Simulation summary

## MoVSi2 in Cmmm
GGA-PBE results
DOS(E$_F$): 0.759 states/eV per atom
Fermi-surface average of v$_F$: 4.729 10⁵ m/s